According to HSE06@PBE, an atomically thin sheet of Sn₃S₄Se₂ has a calculated Eg^dir of 1.734 eV.